First-principles data

## the reaction Ni(CO)4* → Ni(CO)3* + CO* on Al/Ni-terminated NiAl(110) precovered with 5.3 CH3 per nm², 0.94 nm² cell
RPBE//rev-vdW-DF2 results
remark: any barrier to entering the layer is left out
energy of the transition state relative to the gas-phase reactant: 0.50 eV

## SiCl$_{2}$(ads) → SiCl(ads) + Cl(ads) on Mo$_{3}$Si(110) (Si termination, Si precoverage 14.8 nm⁻²), lateral cell area: 1.35 nm²
r2SCAN+rVV10//rev-vdW-DF2 results
remark: the same calculation in rev-vdW-DF2 missed its lab check on clean surfaces' barriers; the layer has a lower arrangement that the search missed
energy of the transition state relative to the gas-phase reactant: -1.74 eV
energy of the transition state less that on the clean surface, both relative to the gas: 0.48 eV